LDA gives CdZnHg2Te4 (P-42m) (+1% uniaxial strain along [001]) an average volume per atom of 31.8 Å³ per atom.
PBE+D3(BJ) predicts that B7 P8 Sc1 (P-6m2) has an average volume per atom of 15.8 Å³ per atom.
revPBE gives TiW (Pm-3m) a density of states N(E) averaged over approximately E$_{F}$ ± 0.2 eV of 1.617 states/eV per atom and a mean Fermi velocity ⟨v$_{F}$⟩ of 4.595 10⁵ m/s.
LAK gives Ag1 Al2 Cu5 (Amm2) (remark: doubtful: the k-mesh, or the interpolation on it, may be too coarse) a density of states N(E) averaged over approximately E$_{F}$ ± 0.2 eV of 0.295 states/eV per atom.
HSE06@PBE predicts that a freestanding sheet of Bi3 Ge2 Sb1 Te8 has a theoretical min. direct gap of 1.344 eV.
PBEsol predicts that FeCoNi2 (R3m) (at 1.5 GPa) has a density of states N(E) averaged over approximately E$_{F}$ ± 0.2 eV of 1.200 states/eV per atom, a spin polarisation of the electronic states near the Fermi level of -73.82 % and a largest atomic spin magnetic moment of 2.739 μB.
PBE+U predicts that Co1 Eu8 Ga3 (P6$_{3}$mc) has a largest atomic spin magnetic moment of 6.830 μB.
PBE predicts that Co2 Ir1 Ru1 (C2/m) has a lattice constant a of 8.505 Å, a lattice parameter b of 2.638 Å, a lattice constant c of 4.575 Å, a crystal density of 13.52 g/cm^3, a mean distance to the closest neighbouring atom of 2.582 Å and a β (conventional cell) of 100.3 °.